{"compound": "BaNi₂Cl₆", "space_group": "P-1", "method": "r²SCAN+U", "V/N [Å³ per atom]": 26.8}
{"compound": "LaRe2As5", "space_group": "P-1", "system": "no spin", "method": "r²SCAN+rVV10", "V/N [Å³ per atom]": 20.6}
{"compound": "V₂WO₇", "space_group": "P6₃/mmc", "method": "r²SCAN+U+rVV10", "V/N [Å³ per atom]": 11.6}
{"compound": "Hf7Si", "space_group": "P21/m", "method": "r²SCAN", "V/N [Å³ per atom]": 21.1}
{"compound": "MoO2Br2", "space_group": "Cc", "system": "no spin", "method": "r²SCAN+D4", "V/N [Å³ per atom]": 22.7}
{"compound": "Zr₂TiAs₄", "space_group": "R-3m", "system": "NM calculation", "method": "r²SCAN+rVV10", "V/N [Å³ per atom]": 20.9}
{"compound": "Y₃NiHfN₅", "space_group": "Cm", "method": "r²SCAN", "V/N [Å³ per atom]": 12.7}
{"compound": "WCo₆Si", "space_group": "P-6m2", "method": "r²SCAN", "V/N [Å³ per atom]": 11.0}
{"compound": "AlWO₅", "space_group": "P2₁/c", "method": "r²SCAN+rVV10", "V/N [Å³ per atom]": 11.3}
{"compound": "TiWN₂", "space_group": "Pc", "method": "r²SCAN", "V/N [Å³ per atom]": 9.8}
{"compound": "SrSnC", "space_group": "P63/mmc", "method": "r²SCAN", "V/N [Å³ per atom]": 27.3}
{"compound": "Zn₂InO₄", "space_group": "Fd-3m", "method": "r²SCAN", "V/N [Å³ per atom]": 11.6}
{"compound": "Hf₂GeAs₃", "space_group": "P-4m2", "method": "r²SCAN+rVV10", "V/N [Å³ per atom]": 18.4}
{"compound": "Nb₄C₃N", "space_group": "R-3m", "method": "r²SCAN", "V/N [Å³ per atom]": 11.1}
{"compound": "La₅Cu₂As", "space_group": "P2₁/c", "system": "NM calculation", "method": "r²SCAN", "V/N [Å³ per atom]": 28.1}
{"compound": "Sr3Fe2Sc2As2O5", "space_group": "I4/mmm", "method": "r²SCAN", "V/N [Å³ per atom]": 16.1}